DFT results

1. zinc-blende gallium arsenide, nearest-neighbor Sn_Ga–Vac_Ga pair, charge 0, spin 1, about Cs symmetry, nucleus: As with 4 Ga at 2.45 to 2.47 Å, 7.87 Å from the atom with the most spin, mean of 2 alike: PBEsol on HSE06 geometries (remark: probably depends on the cell's size; the isotropic part lacks core polarization; in a test radical the isotropic part was over 25% off the all-electron value) isotropic hyperfine coupling to arsenic-75 4.42 MHz, axial hyperfine interaction parameter b for ⁷⁵As (where A∥ = a + 2b) 7.33 MHz